crystal	space group	system	functional	remark	conduction-band effective mass [m₀]
AgGaS2	R-3m	+2.25% shear strain between [11-20] and [1-100]	PBEsol+D3	-	0.31
MgNa$_{2}$C$_{2}$O$_{6}$	R$\bar{3}$, No. 148	-	DFT (PBEsol)	-	1.17
AlAgMg$_{2}$Se$_{4}$	I$\bar{4}$2m, No. 121	-	DFT (r2SCAN)	-	0.19
Pb2HfZrO6	Fm-3m	-	DFT (r2SCAN)	-	0.29
NbKS$_{2}$	P$\bar{6}$m2, No. 187	-	DFT (r2SCAN)	doubtful	0.92
C$_{6}$H$_{4}$ClN$_{3}$	P$\bar{1}$, No. 2	-	HSE06+D3(BJ)	doubtful	3.50
Ti$_{4}$Bi$_{2}$NaCsO$_{12}$	Amm2, No. 38	-	DFT (PBEsol)	doubtful	0.54
SnHgTl$_{2}$S$_{4}$	C2, No. 5	-	rSCAN	doubtful	0.43
GaAl4PAs4	R3m	+2.25% shear strain between [1-100] and [11-20]	DFT (PBEsol)	doubtful	0.34
La$_{2}$Te$_{2}$S	R$\bar{3}$m, No. 166	-	rev-vdW-DF2	-	0.51
C$_{34}$H$_{20}$F$_{4}$O$_{2}$	P$\bar{1}$, No. 2	at 3 GPa	PBEsol+D3(BJ)	doubtful	1.89
AuK$_{4}$H$_{3}$	Fmmm, No. 69	-	DFT (PBEsol)	doubtful	0.46